DFT results

[DFT (PBEsol)] Gd5YAg4Al2 in I4/mmm: ΔH_mix relative to Y3Ag2Al (P4/mmm) and Gd3Ag2Al (P4/mmm) = -0.147 meV/atom, ν (Hill average) = 0.321, polycrystalline longitudinal elastic wave velocity vl = 3.571 km/s, polycrystalline shear wave velocity = 1.835 km/s, ΘD (elastic) = 214.2 K